[DD-RSH-CAM] YAl3N4 in Cm, Pd on Al's site, an ordered alloy, on the 2a site with 4 N neighbours at a mean 1.95 Å: distance from the Pd atom to its nearest neighbour, N (charge +3) = 1.83 Å, displacement of the Pd atom from the lattice site (charge +3) = 0.66 Å, distance from the Pd atom to its nearest neighbour, N (charge +2) = 1.94 Å, displacement of the Pd atom from the lattice site (charge +2) = 0.84 Å, distance from the Pd atom to its nearest neighbour, N (charge 0) = 1.96 Å, displacement of the Pd atom from the lattice site (charge 0) = 0.18 Å